r2SCAN+rVV10 predicts that a short-circuited SrRuO3/PbTiO3/SrRuO3 (001) capacitor with a tetragonal P4mm film and SrO-terminated electrodes (17 cation planes thick, ending in TiO2, cubic perovskite SrRuO3 strained to fit the film, abrupt single-domain model, with Nb in place of all the outermost cations at its top interface, polarized away from the top interface) (remark: not checked against measurements; sensitive to the k-mesh; carriers spilled into the film in r2SCAN+rVV10, so barriers and fields reflect a pinned band edge, not the interface) has a D-field in the middle of the film of 82.1 μC cm⁻².